Calculated properties

ordered Zr₀.₂₅Ti₀.₇₅PtSi in Pm, no. 6, neutral Zr-on-Pt antisite defect (site 2 of 4), 24 atoms/cell by v2-sregTM => density of electronic states g(E) within roughly 0.4 eV on either side of the Fermi level 0.514 states/eV per atom
1T-vanadium disulfide by r2SCAN+D3(BJ) => density of electronic states g(E) within roughly 0.4 eV on either side of the Fermi level 0.521 states/eV per atom, spin polarization near the Fermi level 68.91 %, largest atomic spin magnetic moment 1.090 Bohr magnetons
NaBaNb₂O₆ in P4/mmm, no. 123, Sr-for-Ba substitution, with 25% strontium by MS-B86bl => density of electronic states g(E) within roughly 0.4 eV on either side of the Fermi level 0.178 states/eV per atom
Co₃AuN in Pm3̄m, no. 221 by DFT (PBEsol) => density of electronic states g(E) within roughly 0.4 eV on either side of the Fermi level 1.060 states/eV per atom, spin polarization near the Fermi level -66.23 %, largest atomic spin magnetic moment 1.340 Bohr magnetons
KTi2F7 in Cmmm, neutral Ti interstitial, 30-atom cell by vdW-DF2 => density of electronic states g(E) within roughly 0.4 eV on either side of the Fermi level 0.359 states/eV per atom, spin polarization near the Fermi level 86.24 %, total magnetic moment per cell 8 Bohr magnetons, largest atomic spin magnetic moment 1.149 Bohr magnetons
La3Ru2Zn9 in C2/m, Ca substituting for La (17-fold site), 1 in 6 by r2SCAN+D3(BJ) => density of electronic states g(E) within roughly 0.4 eV on either side of the Fermi level 0.587 states/eV per atom
Mn₂Ge in P6₃/mmc, no. 194, Ga-for-Ge substitution, 1 in every 12 substituted by DFT (PBEsol) => density of electronic states g(E) within roughly 0.4 eV on either side of the Fermi level 0.960 states/eV per atom, spin polarization near the Fermi level -10.17 %, total magnetic moment per cell 49.4 Bohr magnetons, largest atomic spin magnetic moment 2.282 Bohr magnetons
ZrNb₃C₃ in R3m, no. 160, Ti-for-Zr substitution, 1 in every 4 substituted by HSE12s => density of electronic states g(E) within roughly 0.4 eV on either side of the Fermi level 0.459 states/eV per atom
W₂Rh₃Zn in P4/mmm, no. 123 by SOGGA => density of electronic states g(E) within roughly 0.4 eV on either side of the Fermi level 0.572 states/eV per atom
Y3Sc5S8 in R-3m, Bi substituting for Sc (site 1 of 3), 1 in 10 by BEEF-vdW => density of electronic states g(E) within roughly 0.4 eV on either side of the Fermi level 0.469 states/eV per atom
Y4PdAg2Ga in R-3m, Cd substituting for Ga, 1 in 4 by DFT (PBEsol) => density of electronic states g(E) within roughly 0.4 eV on either side of the Fermi level 0.704 states/eV per atom
Ti3Zn3N in Fd-3m, V substituting for Ti, 1 in 12 by optPBE-vdW => density of electronic states g(E) within roughly 0.4 eV on either side of the Fermi level 0.713 states/eV per atom
A15 Nb₃Si, Mg-for-Si substitution, 1 in every 8 substituted by hybrid DFT (HSE06) => density of electronic states g(E) within roughly 0.4 eV on either side of the Fermi level 0.855 states/eV per atom
BaNb4O6 in P4/mmm, Pb substituting for Nb (5-fold site), 6.25% Pb by optB86b-vdW => density of electronic states g(E) within roughly 0.4 eV on either side of the Fermi level 0.251 states/eV per atom
HfRh2Ga in I4/mmm, Ni substituting for Rh, 1 in 16 by DFT (PBEsol) => density of electronic states g(E) within roughly 0.4 eV on either side of the Fermi level 0.333 states/eV per atom
La₂Ni₂Ga in P4/mbm, no. 127, Co-for-Ni substitution, 1 in every 12 substituted by hybrid DFT (HSE06) => density of electronic states g(E) within roughly 0.4 eV on either side of the Fermi level 0.541 states/eV per atom